Simulation summary

r2SCAN+rVV10 predicts that the reaction Al(CH3)3(g) → Al(CH3)2* + CH3* (dissociative adsorption; Al(CH3)2 goes to the Sb atom and CH3 to the In atom) at two bonded surface atoms (bare In and bare Sb) on InSb(110) clean surface (1.80 nm² cell) has a Bader charge of the reacting Sb atom at the transition state of -1.02 e, a Bader charge of the reacting In atom at the transition state of 0.70 e, a Bader charge of the reacting Al atom at the transition state of 2.23 e and a Bader charge of the reacting C atom at the transition state of -0.43 e.